Ti₃Sn in Pm3̄m, cubic; DFT (PBEsol); bulk modulus 125 GPa
ordered Cd₀.₂₅Mg₀.₂₅Zn₀.₅Te in Pmm2, orthorhombic, uniaxial strain ε = +1.5% along [010]; MACE-MPA-0 (machine-learned potential); energy relative to the unstrained cell 0.958 meV/atom; uniaxial stress, positive in tension 0.619 GPa
Zr₂Ag in I4/mmm, tetragonal, at 1.5 GPa; DFT (PBEsol); lowest optical phonon at the zone centre (negative if imaginary) 122.3 cm⁻¹
ordered GeS₀.₂₅Se₀.₇₅ in Pmc2₁, orthorhombic, uniaxial strain ε = -2% along [100]; DFT-LDA; electron effective mass 0.23 electron masses